crystal & case & theory & remark & result \\
\hline
otherwise hydrogen-covered silicon (110) surface & reaction Ge2H6(g) → Ge2H5* + H* (dissociative adsorption) at two bonded surface atoms (bare Si and bare Si), surface supercell of 1.25 nm² & transition-state theory on r²SCAN+rVV10 & this method missed its lab check on barriers & log10 k (s⁻¹) for barrier crossing from the adsorbed state, 800 °C 11.4; log10 k (s⁻¹) for barrier crossing from the adsorbed state, 1000 °C 11.6 \\
amorphous SiO2 with 4.1 OH per nm² & reaction O-H* + Si2H6 → O-SiH3* + SiH4 (first ligand exchange), 1.45 nm² cell & transition-state theory on r²SCAN+rVV10 & this method missed its lab check on barriers; one patch of a glass that a learned potential made & log10 k (s⁻¹) for barrier crossing from the adsorbed state, 300 °C -4.0; log10 k (s⁻¹) for barrier crossing from the adsorbed state, 400 °C -1.7 \\
(110) face of silicon capped with hydrogen atoms & reaction H* + H* → H2(g) (recombinative desorption) at two top atoms that surface each other across a trough (Ge-H and Ge-H), surface supercell of 1.25 nm² & transition-state theory on RPBE//r²SCAN+rVV10 & r2SCAN+rVV10 missed its lab check on barriers & log10 of the rate constant in s⁻¹ at 400 °C 2.1; log10 of the rate constant in s⁻¹ at 600 °C 5.0; log10 of the rate constant in s⁻¹ at 800 °C 6.8; log10 of the rate constant in s⁻¹ at 1000 °C 8.1 \\
bare Mo(110) & reaction C5H5* → C5H4* + H* (ligand's decomposition on a metal; following CpH → C5H5* + H), 1.12 nm² cell & transition-state theory on RPBE//r²SCAN+rVV10 & - & log10 of the rate constant in s⁻¹ at 100 °C 3.3; log10 of the rate constant in s⁻¹ at 200 °C 5.5; log10 of the rate constant in s⁻¹ at 300 °C 6.9; log10 of the rate constant in s⁻¹ at 400 °C 7.9 \\
amorphous Si$_{3}$N$_{4}$ substrate covered with NH$_{2}$ at 4.3 per nm² and NH at 4.3 per nm² & etch step (*N)3Si(NH2) + HF(g) + H2O(g) → (*N)2SiF(NH2) + *NH + H2O(g) (HF breaking the Si-N back bond, with H2O as the proton's relay), at the Si atom initially coordinated to four N atoms at 1.72, 1.75, 1.77 and 1.77 Å, breaking the 1.77 Å bond, 1.16 nm² supercell & transition-state theory on HSE06-D3(BJ)//r²SCAN+rVV10 with a CCSD(T) cluster correction & r2SCAN+rVV10 missed its lab check on barriers; a lower path may exist; its edge-sharing tetrahedra may be unusually reactive; one patch of a glass that a learned potential made; one site of one small amorphous model; the surface is metastable, as it has a lower form & log₁₀ of the surface reaction rate constant k (s⁻¹) from the adsorbed state at 25 °C -16.5; log₁₀ of the surface reaction rate constant k (s⁻¹) from the adsorbed state at 250 °C -3.6; log₁₀ of the surface reaction rate constant k (s⁻¹) from the adsorbed state at 600 °C 3.2 \\